Simulation summary

bare Ru(0001) against SiOCH (modelled by methylated amorphous SiO2 with 2.8 Si-CH3 and 1.4 OH per nm²), initial uptake of (2,4-dimethylpentadienyl)(ethylcyclopentadienyl)ruthenium after the inhibitor acetic acid (100 Pa; a layer with a one-molecule gap in each cell wherever it stays, which leaves SiOCH with none), precursor pressure of 10 Pa / transition-state theory on rev-vdW-DF2//r2SCAN+rVV10 (no better than guessing on published processes) (remark: this method missed its lab check on sticking probabilities; first steps on ideal surfaces, not a film's selectivity; one patch of a glass that a learned potential made; the limits are for a further step that takes 1 s or no time; the slab may have a lower form; this approach missed its lab check on selectivity; uptake on Ru(0001) is rough; uptake on SiOCH may be too low) / lower limit of log_10[R_uptake(Ru(0001))/R_uptake(SiOCH)] at 150 °C: -8.2 / upper limit of the common logarithm of the uptake rate on Ru(0001) divided by that on SiOCH, 150 °C: -6.7